Simulation summary

According to rev-vdW-DF2, ethylcyclopentadienyl dissociation to cyclo[C(CHCH₃)CHCHCHCH] + H (all species adsorbed on Ru(101̄1)) (remark: not checked against measurements) has a reaction energy (each species adsorbed separately) of -0.62 eV.
According to rev-vdW-DF2//r²SCAN+rVV10, the reaction H* + H* → H2(g) (recombinative desorption) at neighbouring atoms of two dimers in one row (Ge-H and Ge-H) on otherwise clean silicon (001)-(2×1) surface (surface supercell of 2.36 nm²) (remark: not checked against measurements; a state with two lone dangling bonds may have a lower, spin-polarized form) has a reaction energy (to the separated products) of 0.68 eV, a reaction energy (to the adsorbed products, before desorption) of 0.61 eV and a desorption energy of the gaseous product of 0.07 eV.
At the optB88-vdW//rev-vdW-DF2 level, CH₃Cl* dissociation to CH₃* + Cl* at the (111) surface of molybdenum (remark: not checked against measurements) shows a reaction energy (each species adsorbed separately) of -2.34 eV.
According to RPBE//rev-vdW-DF2, CNH₂* dissociation into NH₂* and C* on Ni(111) (remark: not checked against measurements) has a reaction energy (each species adsorbed separately) of 0.86 eV.
At the rev-vdW-DF2//r²SCAN+rVV10 level, the reaction [C6H5S]* + Hf(NMe2)4 → NMe2* + [C6H5S]Hf(NMe2)3 (Hf(NMe2)4 = tetrakis(dimethylamido)hafnium) at a full inhibitor layer of benzenethiol (bound by PhSH + OH* → C6H5S* + H2O; 4.2 per nm²), less one molecule per cell, on amorphous HfO₂ with 6.7 OH/nm² (supercell area of 1.19 nm²) (remark: not checked against measurements; one patch of a glass that a learned potential made; the separated products may be too high) shows a reaction energy (from the separated reactants to the separated products) of -0.07 eV.
At the r²SCAN+rVV10//rev-vdW-DF2 level, the reaction Ir(cod)(Cp)* + O* → Ir(cyclo[CCH2CH2CHCHCH2CH2CH])(Cp)* + OH* on Ir(111) (cod: 1,5-cyclooctadiene) (remark: this method puts whole depositions too far uphill) shows a reaction energy (each species adsorbed separately) of -2.71 eV.
At the optB88-vdW//rev-vdW-DF2 level, the reaction Ir(cyclo[C(CHCH3)CHCHCHCH])(cod)* → Ir(cod)* + cyclo[C(CHCH3)CHCHCHCH]* on Si-terminated IrSi(011) (axes b < a < c) (cod: 1,5-cyclooctadiene) (remark: this method puts whole depositions too far uphill) shows a reaction energy (each species adsorbed separately) of -1.12 eV.
According to r²SCAN+rVV10//rev-vdW-DF2, the surface reaction NHNH_ads → NHN_ads + H_ads on HfN(100), Hf/N termination (remark: not checked against measurements; the program warned about an electronic state) has a reaction energy (each species adsorbed separately) of 0.17 eV.
According to optB88-vdW//r²SCAN+rVV10, the reaction O-[C3H9Si]* + WCl5 → O-WCl4* + [C3H9Si]Cl at a full inhibitor layer of (dimethylamino)trimethylsilane (bound by SiMe3(NMe2) + H* → SiC3H9* + C2H7N; 2.8 per nm²), less one molecule per cell, on amorphous SiO2 with 4.1 OH per nm² (1.45 nm² cell) (remark: not checked against measurements; one patch of a glass that a learned potential made; the slab has a lower form) has a reaction energy (from the separated reactants to the adsorbed products) of -0.57 eV and a reaction energy (from the separated reactants to the separated products) of -0.03 eV.
At the r²SCAN+rVV10//rev-vdW-DF2 level, the reaction Ti(C2H5)CpCl2* → TiCpCl2* + C2H5* on Al-terminated γ-TiAl(110) (remark: this method puts whole depositions too far uphill; the energy of spin polarization is rev-vdW-DF2's; the slab's lower magnetic state isn't used) shows a reaction energy (each species adsorbed separately) of -0.57 eV.
According to HSE06-D3(BJ)//r²SCAN+rVV10 with a ωB97M-V cluster correction, the reaction WF5* + H2 → WHF4* + HF on surface product of WF₆ + N-H* → N-WF₅* + HF on a-Si₃N₄ with 4.3 NH₂ and 4.3 NH sites per square nanometer (supercell area of 1.16 nm²) (remark: not checked against measurements; its edge-sharing tetrahedra may be unusually reactive; one patch of a glass that a learned potential made; the precursor's own reaction is doubtful; the slab has a lower form) has a reaction energy (from the separated reactants to the separated products) of 1.35 eV.
According to RPBE//rev-vdW-DF2, the reaction CHC* → C2* + H* on W(110) (remark: not checked against measurements) has a reaction energy (each species adsorbed separately) of -0.12 eV.
At the optB88-vdW//rev-vdW-DF2 level, the surface reaction CHNH_ads → CNH_ads + H_ads on IrAl(110), Al/Ir termination (remark: not checked against measurements) shows a reaction energy (each species adsorbed separately) of -0.20 eV.
According to rev-vdW-DF2, the reaction SiBr* + H* → HBr* + Si* on Si-terminated TiSi(210) (axes b < c < a) (remark: not checked against measurements) has a reaction energy (each species adsorbed separately) of 1.03 eV.
At the optB88-vdW//r²SCAN+rVV10 level, the reaction [C4H4N]* + Ru(tmm)(CO)3 → [C4H4N]Ru(tmm)(CO)2* + CO (Ru(tmm)(CO)3 = tricarbonyl(trimethylenemethane)ruthenium) at a full inhibitor layer of pyrrole (bound by pyrrole → C4H4N* + ½ H2; 3.9 per nm²) on bare TiN(100) slab (supercell area of 1.78 nm²) (remark: not checked against measurements; other bonds change too) shows a reaction energy (from the separated reactants to the adsorbed products) of 0.44 eV and a reaction energy (from the separated reactants to the separated products) of 0.67 eV.
According to RPBE//rev-vdW-DF2, the reaction SiH4* → SiH3* + H* on Si-terminated C54-TiSi2(111) precovered with 8.8 Si per nm² (1.36 nm² cell) (remark: not checked against measurements) has a reaction energy (each species adsorbed separately) of -0.50 eV.